Simulation summary

| Compound | Space group | Case | Theory | Result |
|---|---|---|---|---|
| IrAuSn4 | - | (101) slab, roughly 11 Å in thickness, a {111} face of the cubic parent, outermost tin substituted with indium | PBEsol | density of electronic states g(E) within roughly 0.2 eV on either side of the Fermi level 0.509 states/eV per atom |
| TiGe | Cmcm | - | vdW-DF2 | density of electronic states g(E) within roughly 0.2 eV on either side of the Fermi level 0.534 states/eV per atom; average Fermi velocity 2.638 10⁵ m/s |